compound, system, functional, remark, result
NiGe(101)/Ge(111) interface with As substituted for Ge, sheet concentration of 0.9×10¹⁴ atoms/cm², DFT (r2SCAN), an idealized interface; this method failed its lab check, dopant segregation energy (interface minus Ge bulk) -1.13 eV; ΔE_seg (NiGe bulk → interface) -0.50 eV; change in the conduction-band Schottky barrier with dopant segregation (doped − undoped) 0.10 eV
C54-TiSi2(111) contact on Si(001) with N_Si at the interface, sheet concentration of 1.12×10¹⁴ atoms/cm², hybrid DFT (HSE06), another sort of site lies lower; the reference site may not be converged; an idealized interface; the same calculation in r2SCAN failed its lab check, interface segregation energy relative to bulk C54-TiSi2 -3.27 eV
In in place of Ge or Si at the interface of SiO2 on Si0.75Ge0.25(001), 0.83×10¹⁴ per cm², DFT (r2SCAN), an idealized interface; this method failed its lab check, ΔE_seg (Si0.75Ge0.25 bulk → interface) -0.14 eV
C in place of Si at the interface of TiSi(111) on Si(001), 1.12×10¹⁴ per cm², hybrid DFT (HSE06), another sort of site lies lower; an idealized interface; the same calculation in r2SCAN failed its lab check, dopant segregation energy (interface minus Si bulk) -1.04 eV; ΔE_seg (TiSi bulk → interface) -1.62 eV; partitioning energy (bulk TiSi minus bulk Si) 0.58 eV; change in the conduction-band Schottky barrier with dopant segregation (doped − undoped) -0.01 eV
Zn in place of Ga at the interface of NiAl(001) on GaAs(001), 1.56×10¹⁴ per cm², hybrid DFT (HSE06), a nearly equal site gives another shift; the reference site may not be converged; a lone dopant may differ; an idealized interface; the same calculation in r2SCAN failed its lab check on Si and Ge, ΔE_seg (GaAs bulk → interface) -0.78 eV
"interstitial Fe at the SiO2/Si(110) interface, graded model", sheet concentration of 0.8×10¹⁴ atoms/cm², DFT (r2SCAN), an idealized interface; this method failed its lab check, "dopant segregation energy (interface minus Si bulk) 0.03 eV; electron potential energy step due to the dopant, SiO2 side minus Si side 0.00 eV"
Er3Si5(11-21)/Si(001) interface with C substituted for Si, sheet concentration of 0.42×10¹⁴ atoms/cm², DFT (r2SCAN), another sort of site lies lower; a nearly equal site gives another shift; an idealized interface; this method failed its lab check, dopant segregation energy (interface minus Si bulk) -0.44 eV; ΔE_seg (Er3Si5 bulk → interface) -0.88 eV; change in the conduction-band Schottky barrier with dopant segregation (doped − undoped) -0.01 eV
Ga substituting for Si at the type-A NiSi2(111)/Si(111) interface, sheet concentration of 1.95×10¹⁴ atoms/cm², DFT (r2SCAN), an idealized interface; this method failed its lab check, dopant segregation energy (interface minus Si bulk) -0.63 eV; ΔE_seg (NiSi2 bulk → interface) 0.45 eV; partitioning energy (bulk NiSi2 minus bulk Si) -1.08 eV; change in the conduction-band Schottky barrier with dopant segregation (doped − undoped) 0.06 eV